Computed values

PuNi2Ga (space group Pmma), (001) surface plane; r²SCAN (remark: on (001), next to Ga and Pu); r2SCAN N2* dissociation barrier: 1.05 eV; r2SCAN activation energy for N2 dissociation from the gas phase: 0.58 eV; E_FS(N2 dissociation, adjacent fragments, r²SCAN): -0.37 eV; DFT-r2SCAN transition-state energy for bond cleavage in N2: 0.575 eV